DFT results

## Zr (P63/mmc), V in solid solution
DFT-r2SCAN results
remark: this method missed its lab check on differences between solutes
equilibrium activation energy for diffusion by the vacancy mechanism, relative to its most stable site: 2.88 eV

## Hf (P63/mmc), Na in solid solution
optB86b-vdW on r2SCAN geometries results
remark: the same calculation in r2SCAN missed its lab check on differences between solutes
equilibrium activation energy for diffusion by the vacancy mechanism, relative to its most stable site: 3.18 eV

## Rh (Fm-3m), Be in solid solution
PBEsol on r2SCAN geometries results
remark: the same calculation in r2SCAN missed its lab check on differences between solutes
equilibrium activation energy for diffusion by the vacancy mechanism, relative to its most stable site: 3.51 eV

## W (Im-3m), Os in solid solution
DFT-r2SCAN results
remark: this method missed its lab check on differences between solutes
equilibrium activation energy for diffusion by the vacancy mechanism, relative to its most stable site: 4.85 eV

## Ta (Im-3m), dissolved Bi
RPBE on r2SCAN geometries results
remark: the same calculation in r2SCAN missed its lab check on differences between solutes
equilibrium activation energy for diffusion by the vacancy mechanism, relative to its most stable site: 3.39 eV

## Os (P63/mmc), Rh in solid solution
DFT-r2SCAN results
remark: this method missed its lab check on differences between solutes
equilibrium activation energy for diffusion by the vacancy mechanism, relative to its most stable site: 6.30 eV